First-principles data

HSE06 hybrid DFT predicts that the (010) face of SnKH [No. 11] (9.2 Å slab) has an ionization energy of 3.2 eV. GGA-PBEsol predicts that an atomically thin sheet of As2Te3 has an ionization energy of 4.8 eV. DFT-LDA gives a sheet of PtS2 [Pbca] (1 layer) an ionization energy of 5.9 eV. DFT-LDA gives an atomically thin sheet of NiO2 [No. 166] (1 layer thick) an ionization energy of 8.4 eV. SOGGA gives the (110) face of Bi2CaO4 [No. 12] (13.3 Å slab) an ionization energy of 5.5 eV. GGA-PBEsol predicts that the (110) face of AlGaNAs [No. 17] (3.6 Å slab) has an ionization energy of 5.6 eV. r2SCAN+D3(BJ) gives an atomically thin sheet of TiZr3S8 [No. 166] (1 layer thick) an ionization energy of 6.6 eV. r2SCAN+D3(BJ) predicts that an atomically thin sheet of Re2SeTe3 [No. 2] (1 layer thick) has an ionization energy of 4.9 eV. HSE06 hybrid DFT gives the (10-10) face of PbSe [No. 194] (10.9 Å slab) an ionization energy of 4.8 eV. r2SCAN meta-GGA gives the (11-20) surface of SrMg2P2 [P-3m1] (12.8 Å film) an ionization energy of 4.5 eV. HISS+SOC gives the (100) face of AgPSe [No. 62] (18.4 Å slab) an ionization energy of 4.8 eV. GGA-PBEsol predicts that the (11-20) face of AuBa2N [No. 166] (10.0 Å slab) has an ionization energy of 2.6 eV. HISS+SOC predicts that an atomically thin sheet of Sn2ZrS6 [No. 162] (1 layer thick) has an ionization energy of 7.9 eV. r2SCAN meta-GGA predicts that the (100) face of AuAgCs2Cl2Br4 [No. 139] (15.1 Å slab) has an ionization energy of 6.3 eV. SG4 predicts that the (110) face of Ga2CuAsSe2 [No. 36] (11.9 Å slab) has an ionization energy of 4.6 eV. r2SCAN meta-GGA gives a neutral S vacancy (next to 3 Hf) in a sheet of TiHf2S4Se2 (27 atoms per supercell) an ionization energy of 5.4 eV.